Calculations on a Ga atom (neighbours O at 1.77, 1.87, 1.88 and 1.89 Å; nearest metal Ga at 2.79 Å; 7.16 Å from the defect) at an O vacancy holding one H (charge 0; as H on metal; the missing O was bonded to 3 Ga; nearest metals Ga at 2.0 Å, Ga at 2.1 Å, Ga at 2.1 Å, Ga at 3.0 Å and Ga at 3.2 Å) in amorphous Ga2O3 with LAK on r2SCAN geometries (remark: not checked against measurements; a learned potential made the glass; the isotropic part lacks core polarization; this form is never the stable one in HSE06) yield a ⁶⁹Ga Fermi-contact hyperfine constant of 37.8 MHz, a principal hyperfine parameter Aii(⁶⁹Ga), smallest by absolute value of 35.8 MHz, an intermediate-magnitude principal value of the ⁶⁹Ga hyperfine tensor of 36.2 MHz and a ⁶⁹Ga hyperfine coupling Azz (largest-magnitude principal value) of 41.3 MHz. With LAK on r2SCAN geometries, we obtain for a Ga atom (neighbours O at 1.84, 1.86, 1.91 and 1.94 Å; nearest metal Ga at 2.81 Å; 4.01 Å from the defect) at an O vacancy with two H 3.0 Å away (charge +1; as H2; the missing O was bonded to 1 Ga and 2 Zn; the metals nearest to the vacant site are Ga at 1.8 Å, Zn at 2.6 Å, Zn at 2.8 Å, In at 3.1 Å and Ga at 3.7 Å) in reduced-density amorphous InGaZnO4 (ρ = 4.75 g cm⁻³) (remark: not checked against measurements; a learned potential made the glass; the structure isn't a minimum in HSE06; the isotropic part lacks core polarization; this form is never the stable one in HSE06) a ⁶⁹Ga Fermi-contact hyperfine constant of 28.1 MHz, a principal hyperfine parameter Aii(⁶⁹Ga), smallest by absolute value of 26.6 MHz, an intermediate-magnitude principal value of the ⁶⁹Ga hyperfine tensor of 28.1 MHz and a ⁶⁹Ga hyperfine coupling Azz (largest-magnitude principal value) of 29.6 MHz. Calculations on a Ga atom (neighbours O at 1.83, 1.83 and 1.84 Å; nearest metal Zn at 2.91 Å; 1.91 Å from the defect) at an O vacancy (charge +1; the missing O was bonded to 3 Ga and 1 Zn; nearest metals Ga at 1.7 Å, Ga at 1.9 Å, Ga at 2.3 Å, Zn at 2.4 Å and Ga at 3.1 Å) in amorphous ternary oxide containing gallium and zinc in a mole ratio of 1 to 2 with r2SCAN (remark: not checked against measurements; a learned potential made the glass; this method's Ga and In couplings were 30 to 70% too small in two measured radicals; the isotropic part lacks core polarization; this form is never the stable one in HSE06) yield a ⁶⁹Ga Fermi-contact hyperfine constant of 399 MHz, a principal hyperfine parameter Aii(⁶⁹Ga), smallest by absolute value of 358 MHz, an intermediate-magnitude principal value of the ⁶⁹Ga hyperfine tensor of 360 MHz and a ⁶⁹Ga hyperfine coupling Azz (largest-magnitude principal value) of 478 MHz. Calculations on a Ga atom (neighbours O at 1.81, 1.82 and 1.86 Å; nearest metal Ga at 2.85 Å; 1.98 Å from the defect) with the most spin in its sphere at an O vacancy with one H 3.4 Å away (charge 0; as H on metal; the missing O was bonded to 2 Ga and 1 Zn; the metals nearest to the vacant site are Ga at 1.3 Å, Ga at 2.0 Å, Zn at 2.6 Å, Zn at 3.1 Å and Zn at 3.4 Å) in amorphous indium gallium zinc oxide with an atomic ratio of In:Ga:Zn = 1:1:2 with HSE06 on r2SCAN geometries (remark: not checked against measurements; a learned potential made the glass; this method's Ga and In couplings were 30 to 70% too small in two measured radicals; the isotropic part lacks core polarization; this form is never the stable one in HSE06) yield a ⁶⁹Ga Fermi-contact hyperfine constant of 1080 MHz, a principal hyperfine parameter Aii(⁶⁹Ga), smallest by absolute value of 1012 MHz, an intermediate-magnitude principal value of the ⁶⁹Ga hyperfine tensor of 1015 MHz and a ⁶⁹Ga hyperfine coupling Azz (largest-magnitude principal value) of 1215 MHz. With LAK on r2SCAN geometries, we obtain for a Ga atom (neighbours O at 1.84 and 1.92 Å; H at 1.63 Å; nearest metal In at 2.88 Å; 1.63 Å from the defect) with the most spin in its sphere at an O vacancy holding one H (charge 0; as H on metal; the missing O was bonded to 3 In and 1 Ga; nearest metals Ga at 1.7 Å, In at 2.2 Å, In at 2.7 Å, In at 2.8 Å and Ga at 3.5 Å) in amorphous In-Ga oxide (In:Ga = 1:1) (remark: not checked against measurements; a learned potential made the glass; the isotropic part lacks core polarization; this form is never the stable one in HSE06) a ⁶⁹Ga Fermi-contact hyperfine constant of 2342 MHz, a principal hyperfine parameter Aii(⁶⁹Ga), smallest by absolute value of 2257 MHz, an intermediate-magnitude principal value of the ⁶⁹Ga hyperfine tensor of 2262 MHz and a ⁶⁹Ga hyperfine coupling Azz (largest-magnitude principal value) of 2508 MHz. With r2SCAN, we obtain for the metal with the most spin at an O vacancy holding one H (charge 0; with one electron trapped on metals) in amorphous indium gallium zinc oxide with an atomic ratio of In:Ga:Zn = 1:2:1 (remark: not checked against measurements; a learned potential made the glass; this method's Ga and In couplings were 30 to 70% too small in two measured radicals; the isotropic part lacks core polarization; such forms are almost never the stable ones; some sites may ionize in a larger cell; some sites have a separate and much higher structure than the next lower charge's) an average isotropic hyperfine coupling of gallium-69 over 11 sites where that is Ga of 2265 MHz, an isotropic ⁶⁹Ga hyperfine coupling, lowest of 11 sites where that is Ga of 1057 MHz, a maximum ⁶⁹Ga A_iso over 11 sites where that is Ga of 4035 MHz, a scatter (1σ) of the isotropic ⁶⁹Ga hyperfine coupling over 11 sites where that is Ga of 1002 MHz, an isotropic ⁶⁹Ga hyperfine coupling (mean over the 7 sites where it's bonded to 3 O) of 2074 MHz and an isotropic ⁶⁹Ga hyperfine coupling (mean over the 3 sites where it's bonded to 3 O and 1 H) of 2424 MHz. Calculations on a Ga atom (neighbours O at 1.83, 1.86 and 1.92 Å; H at 1.59 Å; nearest metal Zn at 3.02 Å; 1.59 Å from the defect) at an O vacancy holding one H (charge 0; as H on metal; the missing O was bonded to 2 Ga and 2 Zn; nearest metals Ga at 1.8 Å, Ga at 2.1 Å, Zn at 2.5 Å, Zn at 2.9 Å and Zn at 2.9 Å) in amorphous indium gallium zinc oxide with an atomic ratio of In:Ga:Zn = 1:3:6 with HSE06 on r2SCAN geometries (remark: not checked against measurements; a learned potential made the glass; this method's Ga and In couplings were 30 to 70% too small in two measured radicals; the isotropic part lacks core polarization; this form is never the stable one in HSE06) yield a ⁶⁹Ga Fermi-contact hyperfine constant of 202 MHz, a principal hyperfine parameter Aii(⁶⁹Ga), smallest by absolute value of 192 MHz, an intermediate-magnitude principal value of the ⁶⁹Ga hyperfine tensor of 192 MHz and a ⁶⁹Ga hyperfine coupling Azz (largest-magnitude principal value) of 220 MHz. Calculations on the metal with the most spin at an O vacancy (charge +1) in amorphous In-Ga oxide (In:Ga = 1:2) with r2SCAN (remark: not checked against measurements; a learned potential made the glass; this method's Ga and In couplings were 30 to 70% too small in two measured radicals; the isotropic part lacks core polarization; such forms are almost never the stable ones; some sites may ionize in a larger cell) yield a maximum ⁶⁹Ga A_iso over 21 sites where that is Ga of 3832 MHz and a scatter (1σ) of the isotropic ⁶⁹Ga hyperfine coupling over 21 sites where that is Ga of 781 MHz. Calculations on a Ga atom (neighbours O at 1.83, 1.85 and 1.86 Å; nearest metal Zn at 2.70 Å; 1.56 Å from the defect) with the most spin in its sphere at an O vacancy with one H 3.4 Å away (charge 0; as H on metal; the missing O was bonded to 1 Ga and 3 Zn; the metals nearest to the vacant site are Ga at 1.6 Å, Zn at 1.9 Å, Zn at 2.4 Å, Zn at 2.5 Å and Zn at 3.3 Å) in amorphous ternary oxide containing gallium and zinc in a mole ratio of 1 to 5 with HSE06 on r2SCAN geometries (remark: not checked against measurements; a learned potential made the glass; the structure isn't a minimum in HSE06; this method's Ga and In couplings were 30 to 70% too small in two measured radicals; the isotropic part lacks core polarization; this form is never the stable one in HSE06) yield a ⁶⁹Ga Fermi-contact hyperfine constant of 1296 MHz, a principal hyperfine parameter Aii(⁶⁹Ga), smallest by absolute value of 1218 MHz, an intermediate-magnitude principal value of the ⁶⁹Ga hyperfine tensor of 1223 MHz and a ⁶⁹Ga hyperfine coupling Azz (largest-magnitude principal value) of 1446 MHz. With r2SCAN, we obtain for the metal with the most spin at an O vacancy (charge +1) in amorphous In-Ga-Zn oxide (In:Ga:Zn = 2:3:1) (remark: not checked against measurements; a learned potential made the glass; this method's Ga and In couplings were 30 to 70% too small in two measured radicals; the isotropic part lacks core polarization; such forms are almost never the stable ones; some sites may ionize in a larger cell) an average isotropic hyperfine coupling of gallium-69 over 18 sites where that is Ga of 1831 MHz and an isotropic ⁶⁹Ga hyperfine coupling, lowest of 18 sites where that is Ga of 820 MHz. Calculations on a Ga atom (neighbours O at 1.84, 1.87, 1.89 and 1.89 Å; nearest metal Ga at 3.14 Å; 2.99 Å from the defect) at an O vacancy holding one H (charge 0; as H on metal; the missing O was bonded to 2 Ga and 1 Zn; nearest metals Ga at 1.6 Å, Zn at 1.8 Å, Ga at 3.0 Å, Zn at 3.3 Å and Ga at 3.4 Å) in amorphous ternary oxide containing gallium and zinc in a mole ratio of 2 to 1 with HSE06 on r2SCAN geometries (remark: not checked against measurements; a learned potential made the glass; this method's Ga and In couplings were 30 to 70% too small in two measured radicals; the isotropic part lacks core polarization; this form is never the stable one in HSE06) yield a ⁶⁹Ga Fermi-contact hyperfine constant of 78.0 MHz, a principal hyperfine parameter Aii(⁶⁹Ga), smallest by absolute value of 74.0 MHz, an intermediate-magnitude principal value of the ⁶⁹Ga hyperfine tensor of 75.0 MHz and a ⁶⁹Ga hyperfine coupling Azz (largest-magnitude principal value) of 87.0 MHz. Calculations on a Ga atom (neighbours O at 1.80, 1.82 and 1.86 Å; nearest metal Ga at 2.59 Å; 2.47 Å from the defect) at an O vacancy holding one H (charge 0; as H on metal; the missing O was bonded to 3 Ga; nearest metals Ga at 1.8 Å, Ga at 1.9 Å, Ga at 2.5 Å, Ga at 3.0 Å and Zn at 3.0 Å) in amorphous ternary oxide containing gallium and zinc in a mole ratio of 5 to 1 with r2SCAN (remark: not checked against measurements; a learned potential made the glass; this method's Ga and In couplings were 30 to 70% too small in two measured radicals; the isotropic part lacks core polarization; this form is never the stable one in HSE06) yield a ⁶⁹Ga Fermi-contact hyperfine constant of 402 MHz, a principal hyperfine parameter Aii(⁶⁹Ga), smallest by absolute value of 352 MHz, an intermediate-magnitude principal value of the ⁶⁹Ga hyperfine tensor of 358 MHz and a ⁶⁹Ga hyperfine coupling Azz (largest-magnitude principal value) of 496 MHz. With r2SCAN, we obtain for a Ga atom (neighbours O at 1.86, 1.87, 1.90, 2.00 and 2.00 Å; nearest metal Zn at 3.09 Å; 4.56 Å from the defect) at an O vacancy holding one H (charge 0; as H on metal; the missing O was bonded to 2 Ga; nearest metals Ga at 1.7 Å, Ga at 2.1 Å, Ga at 2.7 Å, Zn at 2.8 Å and Zn at 3.1 Å) in amorphous indium gallium zinc oxide with an atomic ratio of In:Ga:Zn = 1:4:1 (remark: not checked against measurements; a learned potential made the glass; it may ionize in a larger cell; this method's Ga and In couplings were 30 to 70% too small in two measured radicals; the isotropic part lacks core polarization; this form is never the stable one in HSE06) a ⁶⁹Ga Fermi-contact hyperfine constant of 48.5 MHz, a principal hyperfine parameter Aii(⁶⁹Ga), smallest by absolute value of 47.1 MHz, an intermediate-magnitude principal value of the ⁶⁹Ga hyperfine tensor of 47.5 MHz and a ⁶⁹Ga hyperfine coupling Azz (largest-magnitude principal value) of 50.8 MHz.